[r2SCAN+rVV10] a-Te-Sb-Se-As (25 at.% Sb, 25 at.% Se and 5 at.% As, balance Te) (remark: a learned potential made the glass; this method failed its lab check; its conductivities tend to be low): Allen–Feldman thermal conductivity κAF at 300 K = 0.147 W m⁻¹ K⁻¹, thermal diffusivity at 300 K = 0.122 mm²/s
[r2SCAN+rVV10] a-Ge-Te-As-Sb (31 at.% Te, 30 at.% As and 6 at.% Sb, balance Ge) (remark: a learned potential made the glass; this method failed its lab check; its conductivities tend to be low): Allen–Feldman thermal conductivity κAF at 300 K = 0.175 W m⁻¹ K⁻¹, thermal diffusivity at 300 K = 0.126 mm²/s
[r2SCAN+rVV10] a-Te-As-Ge (31 at.% As and 27 at.% Ge, balance Te) (remark: a learned potential made the glass; this method failed its lab check; its conductivities tend to be low): Allen–Feldman thermal conductivity κAF at 300 K = 0.142 W m⁻¹ K⁻¹, thermal diffusivity at 300 K = 0.109 mm²/s
[r2SCAN+rVV10] a-Ge₂Si₅Se₃ (remark: a learned potential made the glass; this method failed its lab check; its conductivities tend to be low): Allen–Feldman thermal conductivity κAF at 300 K = 0.275 W m⁻¹ K⁻¹, thermal diffusivity at 300 K = 0.182 mm²/s
[r2SCAN+rVV10] amorphous zirconium silicon hafnium lanthanum oxide (Si/(Zr+Si+Hf+La) = 0.26, Hf/(Zr+Si+Hf+La) = 0.17, La/(Zr+Si+Hf+La) = 0.09) (remark: a learned potential made the glass; this method failed its lab check; its conductivities tend to be low): Allen–Feldman thermal conductivity κAF at 300 K = 0.807 W m⁻¹ K⁻¹, thermal diffusivity at 300 K = 0.347 mm²/s
[r2SCAN+rVV10] amorphous lanthanum zirconium tantalum oxide (Zr/(La+Zr+Ta) = 0.3, Ta/(La+Zr+Ta) = 0.29) (remark: a learned potential made the glass; this method failed its lab check; its conductivities tend to be low): Allen–Feldman thermal conductivity κAF at 300 K = 0.763 W m⁻¹ K⁻¹, thermal diffusivity at 300 K = 0.332 mm²/s
[r2SCAN+rVV10] amorphous silicon boron aluminum oxide (B/(Si+B+Al) = 0.45, Al/(Si+B+Al) = 0.05) (remark: a learned potential made the glass; the cells have voids; this method failed its lab check; its conductivities tend to be low): Allen–Feldman thermal conductivity κAF at 300 K = 0.766 W m⁻¹ K⁻¹, thermal diffusivity at 300 K = 0.459 mm²/s
[r2SCAN+rVV10] a-SiC₀.₁₂₇N₀.₁₃₉ (mass density 2.364 g cm⁻³) (remark: a learned potential made the glass; this method failed its lab check; its conductivities tend to be low): Allen–Feldman thermal conductivity κAF at 300 K = 0.734 W m⁻¹ K⁻¹, thermal diffusivity at 300 K = 0.421 mm²/s